First-principles data

Formula, Space group, System, Method, Remark, Result
SrCa5Zn6 intermetallic, Cmmm, "(0 1 0) surface plane, film 7.8 angstroms in thickness", HSE06, doubtful: it includes the strain energy of another functional's geometry, γ_surf 0.71 J/m2
Sr3Au2In7 intermetallic, C2/m, "Sn(In) defect (7-fold site), substituted fraction x = 1/21", r2SCAN, -, ΔE_sub 0.10 eV